Computed values

- bare Co(0001) surface, ordered monolayer of the phosphonic acid C12H27O3P (R-PO(OH)2 → RPO3* + H2, R = dodecyl), molecular coverage 3.81 nm⁻², 1 per periodic cell: r²SCAN+rVV10 on rev-vdW-DF2 geometries (remark: not checked against measurements; uncertain by about 0.2 μB) Δμ_spin of the ferromagnetic slab (coated − uncoated) 0.6 μB per molecule